GGA-PBEsol gives anatase TiO2 co-doped with 1 Ca substituting for Ti and 2 interstitial H per 16 formula units (lowest in energy of the arrangements tried, relaxed to σij = 0, C2 space group, ideal anatase frame with a ≤ b, one domain, fixed-strain response at 0 K) (remark: the same calculation in r2SCAN+rVV10 missed its lab check) a smallest eigenvalue of the static dielectric tensor of 28.7, an intermediate principal value of the static permittivity tensor of 51.6 and a largest eigenvalue of the static dielectric tensor of 56.1.

PBEsol on r2SCAN geometries predicts that the model's 7 Hf atoms bonded to five O and one N in the monoclinic HfO2(010) in a stack of MIM structure with a monoclinic HfO2(010) dielectric and TiN(001) electrodes (remark: atoms' shifts narrowly missed their lab check; one small model of the interface; the stack has a lower, rebuilt form; the shift's zero is unsure by a few tenths of an eV; the frozen core made Hf's shifts 21% too large in test molecules) has a mean Hf 4f binding energy shift in the initial-state approximation with respect to the average line position in monoclinic HfO2(010) at 3 to 5.5 Å from the metal of -0.33 eV, a lowest value of the initial-state contribution to the Hf 4f binding energy shift, measured from the mean line in monoclinic HfO2(010) at a distance of 3 to 5.5 Å from the metal of -0.53 eV and a highest initial-state ΔEB(Hf 4f) relative to the mean EB between 3 and 5.5 Å from the metal in monoclinic HfO2(010) of -0.05 eV.

PBE0-D3(BJ)//ωB97X-D3(BJ) predicts that the gas-phase dissociation SiCpMe → SiCp + CH3 (remark: not checked against measurements) has a 0 K bond dissociation energy of 2.84 eV.

RPBE on r2SCAN+rVV10 geometries gives one Mo adatom on Stone-Wales-defective free-standing graphene (remark: the same calculation in r2SCAN+rVV10 missed its lab check) an Eb at the lowest-energy site, relative to the free atom (positive = bound) of 1.36 eV, an energy of the transition state for crossing the sheet, with the free atom as zero of 1.40 eV, an energy at the global minimum site vs. adatom on the pristine sheet of -1.53 eV and a ΔETS for passing through the sheet (ref. adatom on pristine sheet) of 1.22 eV.

r2SCAN+rVV10//PBE0-D3(BJ) predicts that the gas-phase reaction HF → F + H (remark: not checked against measurements) has a reaction enthalpy at 298 K of 557.4 kJ mol⁻¹.

optB88-vdW//rev-vdW-DF2 predicts that CHCHC* on Al-terminated RuAl(100) (remark: the same calculation in rev-vdW-DF2 missed its lab check) has a formation energy referenced to gas-phase CH4 and H2 of 4.11 eV.

PW6B95-D3(BJ)//ωB97X-D3(BJ) gives the gas-phase ligand exchange TiCpCl3 + Al(CH3)3 → Ti(CH3)CpCl2 + Al(CH3)2Cl (remark: not checked against measurements) an enthalpy of reaction at 298 K of -8.4 kJ mol⁻¹.

r2SCAN-D4/SMD//B3LYP-D4 with no outer waters gives the aqueous conversion of [Ni(C6H6O7)(H2O)3] (octahedral, triplet, ligand bound by 1 alcohol OH and 2 carboxyl O, protonated at carboxyl O and coordinated alcohol O) to [Ni(C6H6O7)(H2O)5] (octahedral, triplet, ligand bound by 1 carboxyl O, protonated at alcohol O and carboxyl O) (balanced by liquid water; ligand, in any protonation state: citrate) (remark: not checked against measurements) a Gibbs energy change under standard-state conditions at 25 °C of 16.0 kJ mol⁻¹.

transition-state theory on r2SCAN+rVV10 gives the reaction MoCl5 → MoCl4* + Cl* at a full inhibitor layer of hexanethiol (bound by HexSH → C6H13* + S* + ½ H2; 2.6 per nm²) on bare Mo(110) slab (surface cell area 1.54 nm², p = 10 Pa) (remark: not checked against measurements; an upper limit; other bonds change too; the adsorbed precursor is ionized, so this holds only at about one per cell; the inhibitors move aside, over an unknown barrier; with estimated vibrations) a log₁₀ of the net reaction rate per surface site (s⁻¹) at 250 °C, side reactions ignored of 4.1, a log₁₀ of the net reaction rate per surface site (s⁻¹) at 400 °C, side reactions ignored of 4.1 and a log₁₀ of the net reaction rate per surface site (s⁻¹) at 550 °C, side reactions ignored of 3.9.

unimolecular rate theory on PBE0-D3(BJ) gives gaseous TaI5 (10 Pa partial pressure, N2 buffer gas at 100 Pa) (remark: the same calculation in ωB97M-V missed its lab check on main-group rates) a log k upper limit (base 10, k in s⁻¹) for total one-step unimolecular decomposition at 100 °C of -8.9, a log k upper limit (base 10, k in s⁻¹) for total one-step unimolecular decomposition at 200 °C of -3.7, a log k upper limit (base 10, k in s⁻¹) for total one-step unimolecular decomposition at 300 °C of -0.6, a log k upper limit (base 10, k in s⁻¹) for total one-step unimolecular decomposition at 400 °C of 1.3 and a minimum possible temperature for the overall single-step unimolecular decomposition rate to reach 0.01 s⁻¹ of 250 °C.

vdW-DF2 gives (3-aminopropyl)triethoxysilane adsorbed on bare RuO2(110) (coverage 0.85 per nm², reacted: split into SiC7H18NO2 (on O and Ru) and C2H5O (on Ru), 1 Si-O bond opened) (remark: the same calculation in r2SCAN+rVV10 missed its lab check; other products may be lower) a reactive adsorption energy from the gas (negative if exothermic) of -3.13 eV.

r²SCAN gives aluminum in an interstitial position in LiNbO3-type LiTaO3 (remark: a lower state may be missing; the guest may have taken a host atom's site) an unpaired-electron count n_unp at a net charge of +3 of 0.0.

r2SCAN+rVV10 gives one Xe atom in non-crystalline sp² BN (diffusion bottleneck in one simulation cell, ring of 7 B + 7 N, center 1.55 Å from the nearest unperturbed host atom, closest contact d(Xe–B) = 2.44 Å) (remark: not checked against measurements; the glass is a bond-switching model; bonds of the glass change) a percolation barrier for permeation through the glass, measured from the free gas of 6.48 eV, an energy barrier for diffusion along the easiest path through the glass (highest point minus lowest-energy site) of 6.64 eV and a zero-point energy correction to the permeation barrier of 0.02 eV.

LDA on PBEsol geometries gives a random distribution of B on the C sublattice of C1 Ta1 in Fm-3m, no. 225 (concentration 24% on the carbon sublattice, 12.0 per 100 sites overall) a N(EF) of 0.29 states/(eV atom).

rev-vdW-DF2//r2SCAN+rVV10 predicts that the reaction N-H* + Ru(dmpd)2 → N-Ru(dmpd)* + Hdmpd (Ru(dmpd)2 = bis(2,4-dimethylpentadienyl)ruthenium) at a full inhibitor layer of acetic acid (bound by AcOH + NH2* → C2H3O2* + NH3; 4.3 per nm²) on a-Si3N4 surface bearing 4.3 NH2 groups and 4.3 NH groups per nm² (lateral cell area: 1.16 nm²) (remark: not checked against measurements; a higher saddle may lie on the way; a spectator ligand has slipped on or left its metal; its edge-sharing tetrahedra may be unusually reactive; one patch of a glass that a learned potential made; the slab has a lower form) has a saddle-point energy relative to the isolated reactants of 2.86 eV, an activation barrier relative to the adsorbed state of 3.53 eV and an ETS(inhibited) − ETS(uninhibited), each at its best site of 2.49 eV.

ωB97X-D3(BJ) predicts that the reactant-side complex (gas-phase ligand exchange, MoO2I2 + Al(CH3)2Cl → MoO2ClI + Al(CH3)2I) (total electron spin 0) has a scissile Mo–I bond distance of 2.57 Å, a Mayer bond order for the molybdenum–iodine bond that undergoes cleavage in the reaction of 1.23, a scissile Al–Cl bond distance of 2.25 Å, a Mayer bond order for the aluminum–chlorine bond that undergoes cleavage in the reaction of 0.66, a Mo–Cl separation for the bond created by the reaction of 2.74 Å and a Mo–Cl Mayer BO (bond made in the reaction) of 0.47.

r2SCAN+rVV10 gives polar orthorhombic (Pca21) ZrO2 with La on 12.5% of the cation sites and compensating vacancies on 3.12% of the O sites, with the dopants clustered on neighbouring sites (stress-free, Zr28La4O62 cell) (remark: the polar phase is strongly distorted) a one third of the trace of the static dielectric tensor at fixed strain of 37.2, an ε11^S (static, a = long axis) of 28.5, a static dielectric constant along b at fixed strain of 30.1 and a static k value along the polar c axis at fixed strain of 53.0.

HSE06 on r2SCAN+rVV10 geometries gives a free-standing HfO2 slab (parent phase: monoclinic P21/c, orientation: (100), cation layers: 6) (O → 2 Cl substitution, 1 per 27 Å² on each side) (remark: not checked against measurements; the k-mesh can miss a band edge) an average ionization potential of the two surfaces of 8.84 eV, an Eea averaged over the two sides of 3.61 eV and a computed electronic band gap (counting any surface states) of 5.2 eV.

r2SCAN with semicore states predicts that an O atom (bonded to 3 In and 1 Zn at 2.03 to 2.30 Å) in amorphous indium zinc oxide with an atomic In:Zn ratio of 2:1 (pristine, quenched model 1) (remark: such values missed their lab check; a learned potential made the glass; the sign means little, as η is near 1) has a ¹⁷O C_Q of 3.43 MHz.

transition-state theory with Eckart tunneling on ωB97M-V//ωB97X-D3(BJ) gives the gas-phase reaction MoOF4 + Si(OH)(OSiH3)3 → MoO(OSi(OSiH3)3)F3 + HF (second reactant: a molecular model of a lone silanol; surface modeled: silica) (remark: not checked against measurements) a decadic logarithm of the reaction rate constant in cm³ per molecule per second at 100 °C in the high-pressure limit of -17.9, a decadic logarithm of the reaction rate constant in cm³ per molecule per second at 200 °C in the high-pressure limit of -17.7, a decadic logarithm of the reaction rate constant in cm³ per molecule per second at 300 °C in the high-pressure limit of -17.4 and a decadic logarithm of the reaction rate constant in cm³ per molecule per second at 400 °C in the high-pressure limit of -17.3.

DD-RSH-CAM gives a barium-on-carbon substitution in 4H-SiC in P6_3mc, no. 186 (Wyckoff 2b site, 4-fold coordinated by Si, mean neighbour distance 1.88 Å) a closest barium–silicon distance, charge state +2 of 2.74 Å, an off-center displacement of Ba (charge state +2) of 0.03 Å, a closest barium–silicon distance, charge state +1 of 2.75 Å, an off-center displacement of Ba (charge state +1) of 0.01 Å, a closest barium–silicon distance, charge state 0 of 2.76 Å and an off-center displacement of Ba (charge state 0) of 0.06 Å.

HISS predicts that Ni on Si's site in diamond cubic Si in Fd-3m (net spin 0 μB at charge 0 and 1 μB at charge -1) (remark: the spin is unsure; this method missed its lab check) has a (0/-) defect level above the top of the valence band of 0.71 eV and a (0/-) defect level below the bottom of the conduction band of 0.72 eV. Experiment gives Si (Fd-3m) a defect level above the valence band of 0.18 eV (single crystal, for Ni, acceptor) and a defect level below the conduction band of 0.43 eV (for Ni, acceptor).

r2SCAN ΔSCF on r2SCAN+rVV10 geometries gives a C atom (bonded to 2 H, N and C; one of 4 alike) of intact adsorbed Zr(NEtMe)4 on uncovered (111) face of CoSi2 with a terminal silicon–cobalt–silicon trilayer (θ = 0.91 nm⁻²) (remark: its lab check passed, but had no case like this) a C 1s binding energy (referenced to the Fermi level, calibrated to one measured line) of 285.65 eV.

r²SCAN gives an oxygen vacancy close to the interface between amorphous Al2O3 and (-201) β-Ga2O3 (5.0 Å into the amorphous Al2O3 from interface 1, total charge 0, reaction: the O vacancy + H2 → 2 H on its cations) (remark: one path at one site in one model; not checked against measurements) a final-state energy on the reaction path, measured from the unreacted neutral site and isolated H2 of -0.34 eV.